We ran r²SCAN on HSE06 geometries on Mg substituting for Sn in tetragonal rutile tin dioxide (charge +1, spin 3/2, about Cs symmetry, nucleus: Sn with 6 O at 2.00 to 2.18 Å, 2.18 Å from the atom with the most spin, mean of 2 alike) (remark: a lower, rearranged state exists; the ground state is unsure; the isotropic part lacks core polarization) and found that its a_iso(¹¹⁹Sn) is 48.6 MHz and its axial hyperfine parameter b(¹¹⁹Sn) in A∥ = a + 2b is 1.98 MHz.